Task: estimate the vdW-DF-cx result for CoSnF6 (space group I4/m) (spins alternating (110) planes) (remark: doubtful: it includes the strain energy of another functional's geometry).
Answer: energy relative to the ferromagnetic start -1.24 meV per Co atom

Task: estimate the DFT-r2SCAN result for tetragonal Sc$_3$Co$_2$Ga (space group P4/mmm) (opposite spins on successive (110) layers) (remark: doubtful: it includes the strain energy of another functional's geometry).
Answer: energy relative to the ferromagnetic start 144.6 meV per Co atom

Task: estimate the DFT-HSE06 result for tetragonal Hf$_2$CoIn (space group P4/mmm) (opposite spins on successive (100) layers) (remark: doubtful: it includes the strain energy of another functional's geometry).
Answer: energy relative to the ferromagnetic start 23.85 meV per Co atom

Task: estimate the DFT (LDA) result for Co3GeTe4 (space group I-42m) (no spin) (remark: doubtful: it includes the strain energy of another functional's geometry).
Answer: energy relative to the ferromagnetic start -212.1 meV per Co atom